Calculated properties

crystal; symmetry; case; functional; remark; E_surf [J m-2]
NbWMo(11-20) surface; P3m1, trigonal; t_film = 9.0 Å; r2SCAN; doubtful: it includes the strain energy of another functional's geometry; 2.91